Calculated properties

[r²SCAN+U+rVV10] Cs2KMn3Cl9 (space group R3m): energy offset ΔE to the next same-spin valence band = 0.00 eV